Calculated properties

When beta1-Ni3Si is calculated with WC (remark: without LO-TO splitting), the maximum zone-center phonon frequency (no LO-TO splitting) is 333 cm-1.
When Mo2Cu3Ag3 in Amm2 is calculated with MACE-MPA-0 (machine-learned potential) (remark: without LO-TO splitting), the maximum zone-center phonon frequency (no LO-TO splitting) is 208 cm-1.